DFT results

[r2SCAN] Sn3Ag2Sr3 (Cmcm): colour CIELAB (L*) = 75, colour CIELAB (a*) = -2, colour CIELAB (b*) = 0.00, colour CIELAB (C*) = 2
[r2SCAN] Ga4Ag2Zr3 (C2/m): colour CIELAB (L*) = 75, colour CIELAB (a*) = 1, colour CIELAB (b*) = 3, colour CIELAB (C*) = 3